DFT results

* AlAuTe$_{2}$ (P4$_{2}$/m, tetragonal): r2SCAN + spin-orbit coupling r2SCAN band gap with spin-orbit coupling 1.98 eV